First-principles data

Within HSE06, bismuth on the silicon site (site 1 of 3) in VNi₂Si₃ (vanadium nickel silicide) in P4̄m2 (8.33% Bi doping) is found to have a density of states within about 0.4 eV of the Fermi energy of 0.299 states/eV per atom and a near-EF spin polarization of 26.80 %.

a B2 HfRu(110) slab (13.6-Å-thick slab) was studied in r2SCAN, where its nearest-neighbor distance averaged over all atoms equals 2.733 Å, its distance between the top and bottom atomic planes of the slab equals 11.43 Å and its minimum distance between any two atoms equals 2.634 Å.

Within PBEsol, a (010) surface slab of Ca₃YZr₂N₆ (calcium yttrium zirconium nitride) (t_film ≈ 10 Å, surface ∥ parent {11-20}_hex) is found to have a work function Φ of 3.84 eV.

SrRuFeO₆ (strontium ruthenium iron oxide) in P312 was studied in WC (remark: doubtful: it includes the strain energy of another functional's geometry), where its heat of formation equals -1.60 eV per atom.